DFT results

Ba2Pb6Se5S3 [I4/mmm] was studied in DFT-PBEsol (remark: doubtful: the cell and its end members may not have kept one structure), where its ΔE_mix vs. P4/mmm BaPb3S4 and P4/mmm BaPb3Se4 equals 11.69 meV/atom.